Computed values

Calculations on Hf2ZrS2Se2Te2 (C2) with r²SCAN+D3(BJ) yield an energy of mixing from Hf3S2Se2Te2 and Zr3S2Se2Te2 in the C2 structure of 0.478 meV/atom.